First-principles data

Crystal & Space group & System & Theory & Remark & Result \\
\hline
LaCrFeP$_2$ & I$\bar{4}$m2 & point defect $\mathrm{Cu_{Fe}}$, 1 of 5 replaced & HSE06 & - & density of states within about 0.4 eV of the Fermi level 0.347 states/eV per atom; spin polarisation near the Fermi level 19.51 %; net spin moment of the cell 28.18 μB; largest spin moment on one atom 3.365 μB \\
Ca4Cd3Ag & Im-3m & - & HSE06 & - & density of states within about 0.4 eV of the Fermi level 0.614 states/eV per atom; shear modulus (Hill average) 17.86 GPa; Young's modulus (Hill average) 45.14 GPa; highest zone-centre vibration of the computed cell 184.1 cm⁻¹; energy of mixing from CaAg and CaCd in the Pm-3m structure 14.51 meV/atom; Poisson's ratio (Hill average) 0.264 \\
Nb3VGa2C2 & P3m1 & - & GGA-PBEsol & - & density of states within about 0.4 eV of the Fermi level 0.451 states/eV per atom \\
Hf$_2$ZrNi & P4/mmm & point defect $\mathrm{Ti_{Hf}}$, 1 of 16 replaced & HSE06 & - & density of states within about 0.4 eV of the Fermi level 0.774 states/eV per atom \\
CaAg$_6$Ga$_4$ & P$\bar{6}$m2 & point defect $\mathrm{Pt_{Ag}}$ (10-fold site), 1 of 18 replaced & EV93 & - & density of states within about 0.4 eV of the Fermi level 0.368 states/eV per atom \\
Sc$_2$RhPd & P4/mmm & point defect $\mathrm{Ni_{Pd}}$, 1 of 8 replaced & r²SCAN & - & density of states within about 0.4 eV of the Fermi level 0.561 states/eV per atom \\
SrSn$_3$ & R$\bar{3}$m & point defect $\mathrm{Zr_{Sr}}$ (site 1 of 2), 1 of 8 replaced & r²SCAN & doubtful: the cells may differ in a second way, such as a distortion that only some of them made, so their differences needn't come from the stated change & density of states within about 0.4 eV of the Fermi level 0.449 states/eV per atom \\
VCo$_6$Ge & P4/mmm & point defect $\mathrm{Si_{Ge}}$, 1 of 4 replaced & BEEF-vdW & doubtful & density of states within about 0.4 eV of the Fermi level 1.292 states/eV per atom; spin polarisation near the Fermi level -47.10 %; net spin moment of the cell 20.42 μB; largest spin moment on one atom 1.373 μB \\
Ni2GeS4 & Fd-3m & - & GGA-PBEsol & - & density of states within about 0.4 eV of the Fermi level 0.652 states/eV per atom \\
TiAl$_2$ & Cmmm & point defect $\mathrm{Ag_{Ti}}$, Ag doping level: 8.33% & HSE06 & - & density of states within about 0.4 eV of the Fermi level 0.344 states/eV per atom \\
LaRh$_2$P$_2$ & I4/mmm & - & GGA-PBEsol & - & density of states within about 0.4 eV of the Fermi level 0.390 states/eV per atom \\
Si$_4$CGe$_3$ & P3m1 & point defect $\mathrm{B_{C}}$, 1 of 4 replaced & r²SCAN & - & density of states within about 0.4 eV of the Fermi level 0.096 states/eV per atom \\
2H-TaSe2 & P63/mmc & - & LDA & - & density of states within about 0.4 eV of the Fermi level 0.670 states/eV per atom \\
WMo$_2$CrC$_4$ & Pmm2 & - & r²SCAN & - & density of states within about 0.4 eV of the Fermi level 0.233 states/eV per atom \\
Co$_2$AuSi$_4$ & R$\bar{3}$m & - & HSE06 & - & density of states within about 0.4 eV of the Fermi level 0.310 states/eV per atom \\
SnTe3 & P4/mmm & - & GGA-PBEsol & - & density of states within about 0.4 eV of the Fermi level 0.474 states/eV per atom \\